DFT results

We ran rev-vdW-DF2 on CHCCH surface species on a CoSi2(111) slab with silicon termination and found that its total net Bader charge summed over the adsorbate atoms is -1.44 e, its adsorption-induced work function shift Δφ for a surface area of 1.12 nm² per adsorbate is -0.38 eV and its highest-frequency harmonic mode of the adsorbate is 3089 cm^-1.
When a C atom (in C2H5Zn; bonded to 3 H and C) of reacted ZnEt2 (split into C2H5Zn (on Ge) and C2H5 (on Ge)) on bare Ge(100), with buckled dimers (p(2×2)) (coverage 0.78 per nm²) is calculated with PBEsol ΔSCF on r2SCAN+rVV10 geometries (remark: not checked against measurements; other products may be lower), the core-level C 1s binding-energy shift (relative to C bonded to 3 H and C in gaseous ZnEt2) is -1.33 eV.
We ran rev-vdW-DF2 on gaseous V(thd)2O (from the crystal with space group P21, 2 formula units per primitive cell, an ordered model of a disordered crystal) and found that its μ is 3.35 D and its mean V-O bond length is 1.903 angstrom.
We ran PBEsol ΔSCF on r2SCAN+rVV10 geometries on an N atom (bonded to 2 C and Zr, and to Mo of the surface; one of 3 alike) of intact adsorbed ZrCp(NMe2)3 on bare (110)-oriented molybdenum surface (coverage 0.89 per nm²) (remark: not checked against measurements) and found that its N 1s core-level shift with respect to N bound to 2 C and Zr in gaseous ZrCp(NMe2)3 after adding the adsorbate-free surface's work function is 0.63 eV.
When the reaction Ge2H6(g) + H* → GeH3* + GeH4(g) (exchange with a surface group; the two bonds swap partners) at a surface Si atom on Si(001)-(2×1):H at an in-plane strain of −3.0% (2.22 nm² cell) is calculated with r2SCAN+rVV10, the zero-point vibrational contribution to the activation energy out of the adsorbed precursor state is -0.09 eV, the zero-point energy correction to the transition-state energy relative to the separated reactants is -0.06 eV, the zero-point vibrational contribution to ΔE_ads in the pre-reaction state is 0.03 eV and the zero-point vibrational energy (ZPVE) correction to the reaction energy between separated reactants and separated products is -0.02 eV.
We ran r²SCAN on an O atom (bonded to 3 Ga at 1.82 to 1.97 Å) in amorphous Ga-Zn oxide (Ga:Zn = 5:1) (defect-free, quenched sample 2) (remark: such values missed their lab check; a learned potential made the glass) and found that its nuclear quadrupole coupling constant C_Q of ¹⁷O is 4.88 MHz and its quadrupolar asymmetry is 0.22.
We ran r2SCAN-D4//ωB97X-D3(BJ) on the exchange reaction AlH(CH3)2(g) + Si2H6(g) → AlH2(CH3)(g) + CH3SiH2SiH3(g) (remark: not checked against measurements) and found that its molar reaction enthalpy ΔrH at T = 298 K is 6.7 kJ/mol.
When an isolated neutral K–V atom pair (lowest electronic state found, relative to the separate atoms) is calculated with scalar-relativistic ωB97M-V (remark: not checked against measurements), the interatomic potential energy U(r) at r = 1.8 Å is 3.324 eV, the interatomic potential energy U(r) at r = 2 Å is 1.595 eV, the interatomic potential energy U(r) at r = 2.2 Å is 0.632 eV, the interatomic potential energy U(r) at r = 2.4 Å is -0.039 eV and the interatomic potential energy U(r) at r = 2.6 Å is -0.453 eV.
When gaseous Cu(OH)(Me-amd) (name: (N,N'-dimethylacetamidinato)(hydroxo)copper) is calculated with r2SCAN-D4//ωB97X-D3(BJ) (remark: not checked against measurements; the double hybrid and the other functionals disagree), the vertical EA is 0.83 eV and the EA (adiabatic, to the rearranged anion) is 1.91 eV.
We ran r²SCAN on oxygen vacancy near the a-HfO2/a-InGaZn4O7 interface (4.0 Å into the amorphous InGaZn4O7 from interface 1, at a site bonded to 1 In + 3 Zn, Fermi level at the VBM of amorphous InGaZn4O7, against O2 molecules) (remark: one site in one model; a nearby site is lower; a lower state of another sort isn't counted; not converged with the cell's size; a lower structure may be missing; not checked against measurements) and found that its defect formation energy in charge state +2 is 0.60 eV.
We ran RPBE//rev-vdW-DF2 on the reaction Al(C2H5)3* → Al(C2H5)2* + C2H5* on Al/Ni-terminated NiAl(110) precovered with 6.4 Cl per nm² (0.94 nm² cell) (remark: the layer rearranges into a higher form than its reference, and a lower one may exist; the search may have missed a lower arrangement of the layer; it binds differently on the clean surface) and found that its ETS(covered) − ETS(clean), both relative to the gas phase is 1.04 eV.
We ran r2SCAN+rVV10 on the reaction O-AlMe(OiPr)* + H2O + H2O → O-Al(OH)(OiPr)* + CH4 + H2O (co-reactant's ligand exchange; following O-H* + AlMe2(OiPr) → O-AlMe(OiPr)* + CH4; the grafted Al is bonded to one O and one OH of the surface) on silanol-terminated SiO2(101) in the α-cristobalite structure, αOH = 4.9 OH/nm² (single silanols only) (1.63 nm² cell) and found that its minimum possible magnitude of the imaginary frequency at the saddle point is 770 cm^-1.
When TaCl5 adsorbed on Ru(0001), with a full layer of H in fcc hollows (coverage 0.99 per nm², intact) is calculated with vdW-DF2 (remark: not checked against measurements), the adsorption energy, defined as E(adsorbate/surface) − E(surface) − E(free adsorbate) is -0.44 eV.
We ran PBEsol on r2SCAN geometries on the coherent (111) twin boundary in cubic Rh (Fm-3m) (under 3% compressive strain along the plane's normal, counting the work against that constant stress) (remark: not checked against measurements) and found that its fault energy per unit area is 102 mJ/m².
When the elementary step CH3* + * → CH2* + H* on Co(0001) is calculated with rev-vdW-DF2 (remark: this method missed its lab check), the forward barrier Ea,fwd, referenced to the adsorbed reactant is 0.65 eV.
When the reaction Si-CH3 + HF → Si-F + CH4 of one molecule with one Si-CH3 bond in Si22C22O33H66 model of organosilicate glass (SiCOH) with a methyl-to-silicon ratio of 1 (at one 1.85 Å bond picked for a low product, with the attacked Si bonded to 3 O and 1 C, and the leaving C to 3 H and 1 Si at angles of 110°, 110° and 113° to the bond) is calculated with r2SCAN+rVV10 (remark: this method missed its lab check on reaction energies; the glass is a bond-switching model), the free energy change of the reaction at 25 °C with the by-product evolved as gas and every gaseous species at 1 bar is -1.70 eV, the free energy change of the reaction at 400 °C with the by-product evolved as gas and every gaseous species at 1 bar is -1.66 eV and the free energy change of the reaction at 900 °C with the by-product evolved as gas and every gaseous species at 1 bar is -1.59 eV.
We ran HSE06 ΔSCF on r2SCAN+rVV10 geometries on a surface Hf atom (bonded to 7 O, and to F of the adsorbate; 1.9 Å below the adsorbate-free surface's top heavy atom) beside reacted ClF3 (split into ClF2 (on Hf) and F (on Hf)) on HfO2(-111) (monoclinic, hydroxylated, 2.3 terminal OH nm⁻² + 2.3 bridging OH nm⁻²) (coverage 0.76 per nm²) (remark: its lab check passed, but had no case like this; other products may be lower; less sure for a transition metal in a compound) and found that its hafnium 4f7/2 core-electron binding energy shift (ΔCEBE) from the same level in the substrate is 0.67 eV.
When a K interstitial (K_i) in orthorhombic Si2ON2 (Cmc21) is calculated with DD-RSH-CAM (remark: a lower state may be missing; the carriers may be the host's own; a further charge may be stable; this method missed its lab check), the sole stable charge state is 1 e.
When the Σ17 symmetric tilt CSL boundary with GB plane (530) and rotation axis [001] in fcc Ir is calculated with r²SCAN (remark: this method missed its lab check), the specific grain boundary energy is 1.942 J m⁻² and the excess volume per area, ΔV/A is 0.39 angstrom.
When Ge_As at the (111) intrinsic stacking fault in cubic GaAs (F-43m) (charge -1, relative to its site in the bulk on the polar fault's lower-energy side) is calculated with HSE06 on r2SCAN geometries (VASP) (remark: not checked against measurements; uncertain by about 0.005 eV from the potential step across the fault), the site energy at 0.4 Å from the fault center toward the anion face (hexagonal stacking) is 0.016 eV, the E_seg (hexagonal stacking, 2.9 Å from the fault midplane toward the cation face) is 0.012 eV and the relative energy of the site in a cubic-stacked layer 3.7 Å from the fault centre towards the anion-terminated face is 0.006 eV.
We ran LAK on r2SCAN geometries on an O atom (bonded to 1 In and 3 Zn at 1.94 to 2.23 Å) in amorphous In-Zn oxide (In:Zn = 1:1) (defect-free, quenched sample 4) (remark: such values missed their lab check; a learned potential made the glass; the sign means little, as η is near 1) and found that its nuclear quadrupole coupling constant C_Q of ¹⁷O is -1.85 MHz.
When t-HfO2 (space group P42/nmc) with 6.25% Mo on the cation sublattice and 3.12% compensating cation vacancies per cation site (stress-free, one quasi-random Hf29Mo2O64 cell) is calculated with r²SCAN (remark: the same calculation in r2SCAN+rVV10 missed its lab check; the tetragonal cell is distorted, and is tetragonal only on average), the relative energy with respect to the ferroelectric Pca2_1 phase is 24.5 meV per formula unit.
When a Si atom (in Cl3Si; bonded to 3 Cl, and to N of the surface) of reacted SiCl4 (split into Cl3Si (on N and Si) and Cl (on Si)) on clean β-Si3N4(0001) slab (coverage 0.67 per nm²) is calculated with r2SCAN ΔSCF on r2SCAN+rVV10 geometries (remark: its lab check passed, but had no case like this; the surface is metastable, as it has a lower form; other products may be lower), the Si 2p3/2 core-level binding energy (CLBE, from the surface's pre-adsorption vacuum level, aligned to one measured peak) is 109.27 eV, the silicon 2p3/2 core-electron binding energy shift (ΔCEBE) from the same level in the substrate is 2.46 eV, the Si 2p3/2 initial-state shift vs. the substrate line is 2.42 eV and the relaxation contribution to the Si 2p3/2 chemical shift with respect to the substrate peak is 0.04 eV.
When thermal ALD of RhSi on Si-terminated MnP-type RhSi(011) (axes b < a < c) from Rh(acac)3, then SiH4, then H2 (doses: 10 Pa for 2 s then 100 Pa for 10 s then 100 Pa for 10 s, with 5 s purges, acac: acetylacetonate) is calculated with a mean-field microkinetic model on optB88-vdW//rev-vdW-DF2 (worse than guessing on published processes) (remark: this model missed its lab check; growth from the precursor alone may be false; the model has no sink for the precursor's carbon, so any that stays limits growth; self-limited growth), the net Rh growth per cycle at 400 °C is 3.3 atoms/nm² and the net Si growth per cycle at 400 °C is 4.4 atoms/nm².